DFT-LDA run on SrHfO₃ perovskite (2 Na_Sr + 1 O vacancy per 8 f.u.), lowest arrangement found, stress-free, space group Pm, pseudocubic axes a ≤ b ≤ c, single domain at 0 K and fixed strain (remark: not checked against measurements) finished: c-axis large-signal dielectric constant κ for a ±1 MV/cm field swing = 26.7, ΔPc at 1 MV/cm = 2.28 μC cm⁻², energy stored per unit volume in a 1 MV/cm field parallel to c = 1.14 J/cm³
TASK run on nitrogen vacancy near the Al₂O₃/Al₀.₂₅Ga₀.₇₅N(0001) interface, 6.1 Å into the Al0.25Ga0.75N from interface 2, the N face, (000-1), of Al0.25Ga0.75N against Al2O3, at a site bonded to 4 Ga (remark: one site in one model; a metastable level in HSE06; not converged with the cell's size; the same calculation in HSE06 missed its lab check) finished: thermodynamic charge transition level ε(+3/+2) referenced to the Al₀.₂₅Ga₀.₇₅N valence band maximum = 0.48 eV
r²SCAN with half a core hole run on amorphous In-Zn oxide (In:Zn = 1:5), O atom (of a hydroxyl; neighbours Zn at 2.02 Å (which has 4 O), Zn at 2.04 Å (4 O), Zn at 2.20 Å (5 O); H at 0.972 Å; 0.97 Å from the defect) at interstitial H (charge +1; as a hydroxyl; nearest metals Zn at 2.4 Å, Zn at 2.4 Å, Zn at 2.6 Å, Zn at 2.7 Å and Zn at 2.7 Å), 1 eV broadening, energy scale calibrated to ZnO's measured peak (remark: such values missed their lab check; a learned potential made the glass) finished: O K-edge onset energy (σ = 0.25 Mb) = 534.09 eV, center of gravity of the O K-edge absorption from 528 to 548 eV = 539.83 eV, O K-edge XAS peak position (only peak) = 538.2 eV
RPBE run on isolated Cu adatom on Ag(111) at an A step (square microfacet) (remark: the same calculation in r2SCAN+rVV10 missed its lab check on barriers) finished: Ea for hopping on the upper terrace = 0.072 eV, hopping activation energy along the base of the step = 0.327 eV, step-descent barrier by hopping, from the upper step edge = 0.367 eV, ESB for a descending hop (descent transition state relative to terrace transition state) = 0.284 eV, step-descent barrier by exchange, from the upper step edge = 0.219 eV, Schwoebel barrier for exchange at the step edge (descent saddle less terrace saddle) = 0.136 eV
hybrid DFT (HSE06) run on Fe on Si's site near the interface of pseudomorphic Si0.75Ge0.25 on Si(001), 2.1 Å into the Si0.75Ge0.25 from interface 1, at a site bonded to 4 Si (remark: one site in one model; this method missed its lab check) finished: isotropic Fe-57 hyperfine coupling constant of the atom with the largest spin density, charge state -2 = -12.2 MHz
B3LYP-D4/C-PCM run on fourth transition state in the aqueous cleavage of the Ti-O bond of TiF3-OSi(OH)3 (a cluster model of a silicate of Ti) by H2O2 (keeping its O-O bond), 3 further explicit waters, etchant at 1 mol/L, a path on which the metal first binds the new group; at this point: H transfer finished: d(Ti–O) for the bond to the leaving group = 2.176 Å, unsigned wavenumber of the imaginary mode = 404 cm⁻¹
r²SCAN+rVV10 run on MoO₂Cl₂* on bixbyite In₂O₃(111) fluorinated to 10.1 F per nm², coverage 0.56 per nm², intact (remark: one of several forms of this termination; at best metastable, as a reacted form is lower in r2SCAN+rVV10) finished: surface deformation energy = 1.00 eV, adsorbate preparation energy = 1.71 eV, adsorbate-surface interaction energy relative to the deformed fragments = -4.39 eV, nonlocal vdW term of the adsorption energy = -0.51 eV, change in zero-point energy upon adsorption = 0.04 eV, ω_max of the adsorbate (harmonic) = 1024 cm⁻¹
r²SCAN-D4/SMD//B3LYP-D4 run on aqueous SiF₃-Ge(GeH₃)₃ + OH⁻ reaction (Si–Ge cleavage, SiGe cluster model), 3 further explicit waters, etchant at 1 mol/L, associative path (remark: this method missed its lab check; rough, as its top isn't a saddle; ωB97M-V's barriers for Ge and SiGe are far above those from measured etch rates) finished: Δ‡G at 25 °C (greatest increase from the reactants or any preceding local minimum) = 36.0 kJ/mol, per-bond log10 TST rate (rate in s⁻¹) for 1 M etchant at T = 25 °C = 6.5
ωB97M(2) with measured sublimation enthalpies and rev-vdW-DF2's formation energy of the solid run on reaction 2 Ni(iPr-dad)2(g) + SiCl4(g) → Ni2Si(s) + 2 iPr-dad(g) + 6 C2H4(g) + 4 HCN(g) + 4 HCl(g), iPr-dad: 1,4-diisopropyl-1,4-diazabutadiene (remark: the same calculation in ωB97M-V missed its lab check) finished: reaction enthalpy at 298 K = 10.98 eV
LAK on r²SCAN geometries run on Si₃Ge:Bi (P-4m2, [Bi] = 1.9×10²⁰ cm⁻³, 1.56% of Ge sites), ordered alloy, periodic array of neutral dopants, at the undoped r2SCAN lattice, no spin-orbit coupling (remark: the same calculation in HSE06 missed its lab check; the sampled k-points may miss some valleys) finished: Fermi energy referenced to the VBM = 1.065 eV, electron conductivity effective mass = 0.454 m_e, bare free-carrier plasmon energy = 0.756 eV
DFT (r2SCAN) run on hexagonal lanthanum sesquioxide, H–Al defect pair (Hᵢ–Al_La), charge +1, C1 but nearly Cs symmetry, local vibrational mode: the 5th highest of 7, mainly a stretch of O-Al finished: KE(O)/KE(mode) for O at 1.80 Å from defect Al (higher ratio of 2 such atoms) = 0.50, KE(O)/KE(mode) for O at 1.79 Å from defect Al (higher ratio of 2 such atoms) = 0.18, kinetic energy distribution (KED) fraction for the more weakly contributing of 2 O atoms located 1.80 Å from the defect Al = 0.14, KE(defect Al)/KE(mode) = 0.10, kinetic energy distribution (KED) fraction for the more weakly contributing of 2 O atoms located 1.79 Å from the defect Al = 0.06
optB88-vdW on rev-vdW-DF2 geometries run on pristine Mo(110), ordered monolayer of the thiol C6HF5S (R-SH → RS* + ½ H2, R = pentafluorophenyl), 4.09 molecules per nm², 2 per cell (remark: not checked against measurements) finished: energy of reaction per attached molecule starting from the unfunctionalised substrate and the gas (negative if downhill) = -2.82 eV
HSE06 ΔSCF on r²SCAN geometries run on α-germanium, Ga-vacancy complex (VGe–GaGe), at the measured lattice, charge -3, atom: Ge with 4 Ge at 2.49 to 3.20 Å, 2.0 Å from the defect (remark: such values missed their lab check; one k-point can split like atoms by about 0.3 eV) finished: change in germanium 2p binding energy from its perfect-crystal value = -1.20 eV
r²SCAN ΔSCF on r²SCAN+rVV10 geometries run on pristine Pd(111), Cl atom (bonded to 3 Pd of the surface) of reacted ClF3 (split into Cl (on Pd) and 3 × F (on Pd)), coverage 0.95 per nm² (remark: its lab check passed, but had no case like this; other products may be lower) finished: Cl 2p3/2 core-level binding energy relative to EF (calibrated against one experimental peak) = 197.99 eV
HSE06 ΔSCF on r²SCAN+rVV10 geometries run on hydroxylated anatase TiO2(001), with 4.7 terminal OH per nm², C atom (bonded to H and 2 N; C-N 1.33 Å) of intact adsorbed 1,2,4-triazole, coverage 0.78 per nm² (remark: not checked against measurements; the real surface's full reconstruction is left out) finished: core-level C 1s binding-energy shift (relative to C bonded to H and 2 N in gaseous triazole, 1.32 and 1.34 Å from its heavy neighbours) = -0.33 eV
hybrid DFT (HSE06) run on beta-gallium sesquioxide, substitutional Bi impurity at the Ga site (BiGa), charge +1, spin 1/2, on the Ga site with 6 O at a mean 2.00 Å, about Cs symmetry, nucleus: Ga with 4 O at 1.81 to 1.85 Å, 3.44 Å from the atom with the most spin, mean of 2 alike (remark: the isotropic part lacks core polarization) finished: ⁶⁹Ga A-tensor eigenvalue of least magnitude = 11.6 MHz, middle principal value of A(⁶⁹Ga) by magnitude = 11.9 MHz, ⁶⁹Ga principal hyperfine coupling constant (largest in magnitude) = 17.8 MHz
r²SCAN molecular dynamics run on slab of Si₀.₅Ge₀.₅(100)-(2×1) with each dimer atom capped by a single H and HCl subsequently added at an areal density of 4.9 nm⁻², recoil ejection of H from the surface, kick along the outward normal to the H atom, which has 1 H-Ge bond to the surface and lies 1.98 Å below the highest atom, 1.22 nm² cell at 0 K (remark: not checked against measurements; from the kinematics of one elastic head-on hit from behind, so not a sputtering threshold) finished: min. He ion impact energy for threshold recoil = 5.22 eV, min. Ne ion impact energy for threshold recoil = 18.5 eV, min. Ar ion impact energy for threshold recoil = 34.9 eV, min. Kr ion impact energy for threshold recoil = 71.4 eV, min. Xe ion impact energy for threshold recoil = 111 eV, minimum electron kinetic energy needed to reach the recoil threshold = 1.54 keV
r²SCAN on HSE06 geometries run on alpha-aluminum(III) oxide, Ta interstitial defect (Taᵢ), charge +2, spin 1/2, about Ci symmetry, nucleus: Al with 6 O at 1.82 to 2.02 Å, 3.71 Å from the atom with the most spin, mean of 4 alike (remark: this charge is never the stable one; the isotropic part lacks core polarization) finished: isotropic ²⁷Al HFCC = 9.91 MHz, ²⁷Al anisotropic hyperfine constant b (A∥ = a + 2b) = 0.79 MHz
DFT (r2SCAN) run on wolfram [Im-3m], ordered alloy formed by replacing 1 out of every 16 W atoms with Re, neutral W15Re cell of symmetry Pm-3m, in tension along [100], other stresses relaxed finished: ε_trans along [010] at ε_axial = +1% = -0.3 %, ε_trans along [010] at ε_axial = +2.5% = -0.7 %, ε_trans along [010] at ε_axial = +5% = -1.3 %, ε_trans along [010] at ε_axial = +7.5% = -2.0 %, ε_trans along [010] at ε_axial = +10% = -2.8 %, ε_trans along [010] at ε_axial = +12.5% = -3.6 %
r²SCAN+rVV10//rev-vdW-DF2 run on reaction SiH3N(CH3)2* → N(CH3)2* + SiH3* on Ru/Si-terminated CsCl-type RuSi(110) precovered with 2.1 tmm per nm², 0.97 nm² cell, tmm: trimethylenemethane (remark: the same calculation in rev-vdW-DF2 missed its lab check on clean surfaces' barriers; the layer rearranges into a higher form than its reference, and a lower one may exist; only an estimate, as no saddle converged) finished: apparent activation barrier, referenced to the gas-phase reactant = -0.31 eV, coverage-induced shift of the transition-state energy from its clean-surface value, both relative to the gas phase = 0.87 eV
hybrid DFT (HSE06) run on an As vacancy with added O near the interface of Al2O3 on As-terminated GaAs(001), 0.7 Å into the GaAs from interface 1, the upper As-terminated (001) face of GaAs against Al2O3 (remark: one site in one model; shallow levels aren't counted) finished: equilibrium charge state with EF = E_VBM of GaAs = 1 e, charge state with the lowest formation energy for EF at the CBM of GaAs = -1 e
rev-vdW-DF2 run on a bilayer of ZrSSe (S-Zr-Se from the bottom) on ZrS2 in AbC AbC stacking, sites lettered from the bottom, anions in capitals, strained to a common lattice (remark: not checked against measurements; sensitive to the choice of valence shells) finished: vertical distance between the nearest atomic planes of adjacent layers = 2.914 Å
DFT (r2SCAN) run on gallium zinc oxide (amorphous, 2 Ga per 1 Zn), Ga atom (neighbours O at 1.83, 1.84, 1.91, 1.92 and 2.32 Å; nearest metal Zn at 3.08 Å; 4.8 Å from the defect) at an O vacancy holding one H (charge 0; as H on metal; the missing O was bonded to 2 Ga and 2 Zn; nearest metals Zn at 1.9 Å, Ga at 2.0 Å, Zn at 2.4 Å, Ga at 2.4 Å and Zn at 3.4 Å) (remark: not checked against measurements; a learned potential made the glass; it may ionize in a larger cell; this method's Ga and In couplings were 30 to 70% too small in two measured radicals; the isotropic part lacks core polarization; this form is never the stable one in HSE06) finished: Fermi contact term of the ⁶⁹Ga nucleus = 136 MHz, smallest-magnitude principal component of the ⁶⁹Ga HFC tensor = 132 MHz, ⁶⁹Ga hyperfine tensor eigenvalue of second-largest magnitude = 133 MHz, principal value of A(⁶⁹Ga) with the largest magnitude = 142 MHz
ωB97X-D3(BJ) run on gas-phase conversion of Nb(CH₃O)₅ to Nb(CH₃O)₄(HCOO) via protonolysis by HCOOH with release of CH₃OH finished: Nb-O distance (new bond, first product) = 2.26 Å, MBO of the newly formed Nb–O bond in product 1 = 0.89, net atomic charge of Nb in the first product by Hirshfeld partitioning = 0.97 e, H-O bond length in the second product (bond formed by the reaction) = 0.96 Å, H-O Mayer BO (bond formed, product 2) = 0.98